Computed values

orthorhombic Ag1 Al3 [Cmmm]
functional: AM05
mean density of states in a window of roughly ±0.2 eV centred on EF: 0.355 states/eV per atom

hexagonal B1 N2 Ni1 [P-6m2]
functional: DFT-PBE
mean density of states in a window of roughly ±0.2 eV centred on EF: 0.433 states/eV per atom

eta2-AlCu
functional: DFT (r2SCAN)
mean density of states in a window of roughly ±0.2 eV centred on EF: 0.185 states/eV per atom

tetragonal As1 In2 N1 [P-4m2], (001) in-plane biaxial strain of -2%
functional: PBE+D3(BJ)
remark: doubtful
mean density of states in a window of roughly ±0.2 eV centred on EF: 0.177 states/eV per atom

tetragonal Fe2 O6 Sr1 Zr1 [P4/mmm], external pressure of 4 GPa
functional: DFT-PBEsol
mean density of states in a window of roughly ±0.2 eV centred on EF: 0.522 states/eV per atom
electron spin polarization in an energy window around EF: -51.37 %
maximum atom-resolved spin moment: 1.779 Bohr magnetons

LiHgSnSb2 [P-4m2]
functional: DFT-PBE
mean density of states in a window of roughly ±0.2 eV centred on EF: 0.301 states/eV per atom

PbTe [Pm-3m], on the lattice of InTe
functional: WC
mean density of states in a window of roughly ±0.2 eV centred on EF: 0.621 states/eV per atom
Fermi velocity averaged over the Fermi surface: 6.908 10⁵ m/s

orthorhombic Ag1 Cu4 Ni1 Sn2 [Amm2], (100) in-plane biaxial strain of -0.5%
functional: DFT-PBE
mean density of states in a window of roughly ±0.2 eV centred on EF: 0.379 states/eV per atom